Computed values

Calculations on Ta2AuAl intermetallic (I4/mmm, #139) with r2SCAN (remark: metallic, and in good metals electrons carry most of the heat) yield an electronic thermal conductivity by Wiedemann Franz at 300 K of 53 W/(m K), a bulk over shear modulus of 3.52, a longitudinal sound speed of 4.26 km/s, a transverse sound speed of 1.93 km/s, a mean sound speed of 2.18 km/s, a Debye temperature of 254 K and a minimum lattice thermal conductivity of 0.69 W/(m K).